Calculated properties

At the rev-vdW-DF2//r2SCAN+rVV10 level, tetrakis(dimethylamido)hafnium adsorbed on a full inhibitor layer of FC6H4NH2 (bound by FC6H4NH2 + OH* → C6H5NF* + H2O; 3.3 per nm²), less one molecule per cell, on amorphous HfO2 film surface with an areal OH density of 6.7/nm² (lateral cell area: 1.19 nm²) (remark: not checked against measurements; one patch of a glass that a learned potential made) shows an adsorption energy for molecular (undissociated) adsorption, negative if favourable of -0.92 eV.
At the optB88-vdW//r2SCAN+rVV10 level, the reaction Ru(cymene)(chd) → Ru(chd)* + cymene* (Ru(cymene)(chd) = (1,3-cyclohexadiene)(p-cymene)ruthenium) at a full inhibitor layer of acetylacetone (enol) (bound by Hacac → C5H7O2* + ½ H2; 3.4 per nm²) on clean TiN(100) (lateral cell area: 1.78 nm²) (remark: not checked against measurements; a structure isn't fully relaxed; a surface atom is drawn up, over an unknown barrier; the top may be a constrained point on the way into the layer) shows a transition-state energy relative to the separated reactants of 6.55 eV and a ΔE‡ shift of the TS level by the inhibitor (inhibited − uninhibited, best site on each) of 6.92 eV.
At the HSE06-D3(BJ)//r2SCAN+rVV10 level, the reaction O-[C10H23Si]* + Hf(NMe2)4 → O-Hf(NMe2)3* + [C10H23Si]NMe2 (Hf(NMe2)4 = tetrakis(dimethylamido)hafnium) at a full inhibitor layer of (dimethylamino)dimethyl(octyl)silane (bound by SiMe2(nOct)(NMe2) + H* → SiC10H23* + C2H7N; 2.8 per nm²), less one molecule per cell, on amorphous SiO2 film surface with an areal OH density of 4.1/nm² (lateral cell area: 1.45 nm²) (remark: not checked against measurements; a higher saddle may lie on the way; an unconfirmed saddle; one patch of a glass that a learned potential made; the reference layer relaxed to a lower form; the slab has a lower form) shows a transition-state energy relative to the separated reactants of 1.73 eV and an energy barrier with respect to the adsorbed state of 2.58 eV.
According to optB88-vdW//r2SCAN+rVV10, the reaction C3H8ClSi* → CH2* + C2H6ClSi* at a full inhibitor layer of chlorotrimethylsilane (bound by SiMe3Cl → SiC3H8Cl* + ½ H2; 2.5 per nm²) on bare Ru(0001) (1.57 nm² cell) (remark: r2SCAN+rVV10 missed its lab check on layers' densities and losses; some of the layer's molecules broke further as it was packed) has a barrier height of 0.06 eV.